Computed values

Substitutional Ag on the Si site in quartz (silica) (space group P3_221) (charge -2, spin 1/2, about C2 symmetry, nucleus: O with 1 Si at 1.55 Å and 1 Ag at 2.19 Å, 2.19 Å from the atom with the most spin, mean of 2 alike) was studied in PBEsol on HSE06 geometries, where its ¹⁷O A_iso equals -35.8 MHz, its oxygen-17 anisotropic hyperfine constant b, defined by A∥ = a + 2b equals -15.4 MHz, its quadrupolar coupling constant χ of oxygen-17 equals -2.99 MHz and its spin-up minus spin-down electron count in the atom's Voronoi cell equals 0.098 electrons.